Q: What does PET-OMat-S (machine-learned potential) give for CuYZn (No. 44)?
A: The formation energy is -0.34 eV per atom.